Calculated properties

[r²SCAN] zinc-blende GaN (F-43m), (331) surface (remark: may be polar): surface formation energy = 2.6 J/m^2
[r²SCAN] (101̄7)-oriented Sc₄ZrP₅ surface (P6₃/mmc, hexagonal): surface formation energy = 1.4 J/m^2
[r²SCAN] fersmite (CaNb₂O₆), (010) facet: surface formation energy = 0.9 J/m^2
[r²SCAN] (110)-oriented cubic antiperovskite Ca₃SnO surface: surface formation energy = 0.9 J/m^2
[r²SCAN] (102)-oriented MnFeGe₂ surface (P2₁, monoclinic): surface formation energy = 1.0 J/m^2
[r²SCAN] Lu3BiIn4Te6Se2 (R-3m), (0001) surface: surface formation energy = 0.1 J/m^2
[r²SCAN] Ba3IrO6 (C2/m), (110) surface (remark: perhaps lowered by a distortion): surface formation energy = 0.8 J/m^2
[r²SCAN] (100)-oriented Cu₆AlSi surface (Pmm2, orthorhombic): surface formation energy = 1.5 J/m^2
[r²SCAN+rVV10] (001)-oriented NbVO₅ surface (P4, tetragonal) (remark: may be polar): surface formation energy = 0.8 J/m^2
[r²SCAN] Ga5Al3As8 (P-4), (110) surface: surface formation energy = 0.8 J/m^2
[r²SCAN] (100)-oriented Ba₂Si₅N₈ surface (Pmn2₁, orthorhombic): surface formation energy = 1.8 J/m^2
[r²SCAN+rVV10] WSeS (P-6m2), (10-15) surface (remark: may be polar): surface formation energy = 1.1 J/m^2
[r²SCAN+rVV10] (001)-oriented ReTe₂ surface (P1̄, triclinic): surface formation energy = 0.2 J/m^2
[r²SCAN] Ba3TeO6 (P-1), (100) surface: surface formation energy = 0.9 J/m^2
[r²SCAN] (11̄1)-oriented TiSnF₆ surface (P1, triclinic) (remark: may be polar): surface formation energy = 0.4 J/m^2
[r²SCAN] (102)-oriented ordered Mg₀.₅Cd₀.₅SiAs₂ surface (I4̄, tetragonal): surface formation energy = 0.7 J/m^2
[r²SCAN] YScO₂(O₂) (Cm, monoclinic), (111̄) facet: surface formation energy = 0.9 J/m^2
[r²SCAN] (41̄3̄2)-oriented Cs₆ZnTl₆Ge₆ surface (R3̄, rhombohedral) (remark: perhaps lowered by a distortion): surface formation energy = 0.2 J/m^2
[r²SCAN] (011̄1)-oriented TiMo₂ surface (P3̄m1, trigonal): surface formation energy = 2.6 J/m^2
[r²SCAN] (001)-oriented MgGaAlO₄ surface (P4₁22, tetragonal) (remark: may be polar): surface formation energy = 2.3 J/m^2
[r²SCAN] (0001)-oriented ordered Cs₀.₅K₃.₅Br surface (R3̄m, rhombohedral): surface formation energy = 0.1 J/m^2
[r²SCAN] (100)-oriented MgTiAs₂O₈ surface (Cmm2, orthorhombic): surface formation energy = 0.6 J/m^2
[r²SCAN] (0001)-oriented PtBe₄Al surface (P6₃mc, hexagonal): surface formation energy = 1.3 J/m^2
[r²SCAN] (100)-oriented LiLaMg₂ surface (Fm3̄m, cubic): surface formation energy = 0.8 J/m^2
[r²SCAN+rVV10] (203̄)-oriented PbS₂ surface (C2/c, monoclinic): surface formation energy = 0.4 J/m^2
[r²SCAN] Ti5Pt5AlGe2Si2 (I-4m2), (103) surface: surface formation energy = 1.9 J/m^2
[r²SCAN+rVV10] (011)-oriented YBeGe₂ surface (Cmcm, orthorhombic): surface formation energy = 0.9 J/m^2
[r²SCAN] (112̄0)-oriented Fe₃Ni surface (R3̄m, rhombohedral): surface formation energy = 2.5 J/m^2
[r²SCAN] (112̄0)-oriented TlPb₂LaSnSe₄S surface (R3m, rhombohedral): surface formation energy = 0.5 J/m^2
[r²SCAN+rVV10] (112̄0)-oriented LaY₃Rh₃PtSbTe₃ surface (R3m, rhombohedral): surface formation energy = 1.3 J/m^2
[r²SCAN] (110)-oriented Cs₂TiMo₃O₁₂ surface (C2, monoclinic): surface formation energy = 0.2 J/m^2
[r²SCAN+rVV10] (011̄4)-oriented Mg₃H₄O surface (P3m1, trigonal): surface formation energy = 0.6 J/m^2